DFT results

| formula | symmetry | functional | average of the 3 shortest interatomic distances from the Si site [Å] |
|---|---|---|---|
| Na2CuSi2O6 | P21/c | DFT-PBE | 1.649 |